DFT results

K2AcPu3O12 [C2/m] / r²SCAN+U / nearest neighbours (Pu–O): 1.82 Å / nearest neighbours (K–O): 2.66 Å / nearest neighbours (Ac–O): 2.69 Å
K$_2$NaCrBr$_6$ (potassium sodium chromium bromide) [P2$_1$/c, No. 14] / r²SCAN+U+rVV10 / nearest neighbours (Cr–Br): 2.52 Å / nearest neighbours (Na–Br): 2.87 Å / nearest neighbours (K–Br): 3.23 Å